{"compound": "the gas-phase ion-pair formation e⁻ + Mg(tBu)Cl → MgCl⁻ + tBu⁺ + e⁻", "method": "PBE0-D3(BJ)//ωB97X-D3(BJ)", "remark": "not checked against measurements", "thermochemical reaction threshold ΔE(0 K) [eV]": 7.07}
{"compound": "α-cristobalite SiO2(101) with 4.9 single silanols per nm²", "system": "C atom (in C10H10ClHf; bonded to H, 2 C and Hf; one of 10 alike) of the adsorbed product of the step O-H* + HfCp2Cl2 → O-Hf(C5H5)2Cl* + HCl, coverage 0.61 per nm²", "method": "PBEsol ΔSCF on r²SCAN+rVV10 geometries", "remark": "its lab check passed, but had no case like this; the product may have lower forms", "C 1s binding energy (referenced to the vacuum level of the adsorbate-free surface, calibrated to one measured line) [eV]": 290.62}
{"compound": "amorphous indium gallium zinc oxide with an atomic ratio of In:Ga:Zn = 1:1:2", "system": "O atom (neighbours Zn at 1.92 Å (which has 5 O), Ga at 2.06 Å (6 O), Zn at 2.08 Å (4 O), In at 2.12 Å (6 O)), melt-quench model no. 2, without defects, 1 eV smearing, energy calibration from the experimental ZnO peak position", "method": "r²SCAN with a full core hole", "remark": "such values missed their lab check; a learned potential made the glass", "E_onset (O K-edge, σ = 0.25 Mb) [eV]": 532.23, "centroid energy of the O K-edge absorption spectrum between 528 and 548 eV [eV]": 538.69, "photon energy of the 1st of 3 absorption maxima at the oxygen K edge [eV]": 535.1, "O K-edge photoabsorption peak location (no. 2 of 3) [eV]": 538.1, "position of the 3rd of 3 oxygen K-edge X-ray absorption peaks [eV]": 546.6}
{"compound": "hydroxylated α-Al2O3(0001) surface with 15.3 bridging OH groups per nm²", "system": "I atom (bonded to Zr; accepting 2 H bonds from O; one of 4 alike) of intact adsorbed ZrI4, surface coverage 0.73 nm⁻²", "method": "PBEsol ΔSCF on r²SCAN+rVV10 geometries", "remark": "not checked against measurements", "I 3d5/2 BE shift (reference: I attached to Zr in ZrI4 vapor) [eV]": -3.26}
{"compound": "gas-phase reaction Ti(allyl)Cl3 → TiCl3 + allyl", "method": "a collision-limit estimate on ωB97M-V//PBE0-D3(BJ)", "remark": "not checked against measurements; unsure, as CCSD(T) disagrees", "upper-limit estimate of log10(k∞ / s⁻¹) at T = 200 °C": 1.4, "upper-limit estimate of log10(k∞ / s⁻¹) at T = 300 °C": 4.4, "upper-limit estimate of log10(k∞ / s⁻¹) at T = 400 °C": 6.5}
{"compound": "Ti solute atom at the [1-10]-axis Σ11 symmetric tilt CSL boundary on the (113) plane of fcc Cu", "system": "area per solute atom of 0.85 nm²", "method": "RPBE", "remark": "the same calculation in r2SCAN missed its lab check", "solute binding energy at the most stable site relative to a substitutional site in bulk Cu, negative if bound [eV]": -0.14}
{"compound": "CH3OH* + Cl* → CH3O* + HCl* step on the (110) surface of Mo", "method": "rev-vdW-DF2", "remark": "this method missed its lab check; probably too high; no saddle, and the path may rise further", "maximum energy along the proposed reaction path, relative to the separately adsorbed reactants [eV]": 1.28}
{"compound": "gas-phase reaction Al(CH3CH(CH3)O)(CH3)2 + Si(OH)(CH3)(OSiH3)2 → Al(OSi(CH3)(OSiH3)2)(CH3CH(CH3)O)(CH3) + CH4", "system": "second reactant: a molecular model of a silanol beside a methyl; surface modeled: a low-k organosilicate", "method": "transition-state theory with Eckart tunneling on r²SCAN-D4//ωB97X-D3(BJ)", "remark": "not checked against measurements; overstated, as the saddle lies below the reactants", "log10 of the high-pressure-limit rate constant (cm³ molecule⁻¹ s⁻¹) at 100 °C": -11.9, "log10 of the high-pressure-limit rate constant (cm³ molecule⁻¹ s⁻¹) at 200 °C": -13.3, "log10 of the high-pressure-limit rate constant (cm³ molecule⁻¹ s⁻¹) at 300 °C": -14.2, "log10 of the high-pressure-limit rate constant (cm³ molecule⁻¹ s⁻¹) at 400 °C": -14.7}
{"compound": "gaseous Pt(PMe3)", "system": "name: (trimethylphosphine)platinum", "method": "r²SCAN-D4//ωB97X-D3(BJ)", "remark": "not checked against measurements; more diffuse functions might bind the anion more", "EA_adiab [eV]": 0.35, "anion VDE [eV]": 0.42}
{"compound": "gas-phase reaction SiH3(NsBu2) + H2O → SiH2(NsBu2)(OH) + H2", "method": "ωB97M(2)//PBE0-D3(BJ)", "remark": "not checked against measurements; the barrier from the reactants' complex may be much higher", "one-step barrier height in enthalpy at 298 K with respect to the free reactants [kJ/mol]": 137.2}
{"compound": "otherwise H-covered Si(110)", "system": "reaction SiF4(g) → SiF3* + F* (dissociative adsorption) at two bonded surface atoms (bare Si and bare Si), 1.25 nm² cell", "method": "HSE06-D3(BJ)//r²SCAN+rVV10", "remark": "not checked against measurements", "reactant Ead (negative for exothermic adsorption) [eV]": -0.29, "product energy relative to the isolated reactants [eV]": -1.94}
{"compound": "anatase TiO2", "space_group": "I41/amd", "system": "Mg_i migration, path: the lowest for long-range travel, charge +2", "method": "GGA-PBEsol", "remark": "not checked against measurements", "migration energy barrier [eV]": 0.58, "migration volume (positive if pressure raises the barrier) [Å3]": 2.3, "slope of migration energy vs. tensile biaxial strain in the (001) plane [meV/%]": 70, "minimum strain derivative of the migration barrier over orientations, uniaxial stress along [100] (tensile strain positive) [meV/%]": -58, "highest change in migration barrier per unit tensile strain over all orientations, uniaxial stress along [100] [meV/%]": 116}
{"compound": "Si28B6P4O75 model of BPSG with three B and two P for every 14 Si", "system": "reaction Si-O + NH3 → Si-NH2 + H-O of one molecule with one Si-O bond, 3-bond average, typical sites", "method": "PBE0-D3(BJ) on r²SCAN+rVV10 geometries", "remark": "the same calculation in r2SCAN+rVV10 missed its lab check on reaction energies; the glass is a bond-switching model", "energy change on reaction, starting from the free gas and the gas-free glass (negative when favoured) [eV]": 0.79}
{"compound": "TiC", "space_group": "Fm-3m", "system": "slip by 1/2[1-10] on (111)", "method": "RPBE on r²SCAN geometries", "remark": "not checked against measurements", "γus (normal relaxation only) [mJ/m²]": 3470}
{"compound": "layered hexagonal GaN alloyed with Y (33.3% of the cation sublattice), flat layers imposed", "system": "εxx = εyy = +2% referred to the wurtzite phase's (0001) plane, one SQS realization, Ga32Y16N48", "method": "r²SCAN+rVV10", "average Bader charge of Ga [e]": 1.62, "average Bader charge of Y [e]": 1.98, "average Bader charge of N [e]": -1.74}
{"compound": "GaAl7N8", "space_group": "Cm", "system": "W on Ga's site, an ordered alloy, in the growth that favours it most, with chemical potentials relative to the elements of 0 eV for W and -0.27 eV for Ga", "method": "r²SCAN with HSE06 band edges", "remark": "not checked against measurements", "defect formation energy ΔHD,q (q = +2, EF = EV) [eV]": -1.89, "defect formation energy ΔHD,q (q = +1, EF = EV) [eV]": 0.38, "defect formation energy ΔHD,q (q = 0, EF = EV) [eV]": 4.43, "defect formation energy ΔHD,q (q = -1, EF = EV) [eV]": 9.15, "defect formation energy ΔHD,q (q = -2, EF = EV) [eV]": 14.17, "defect formation energy with EF halfway between the VBM and CBM [eV]": 2.99}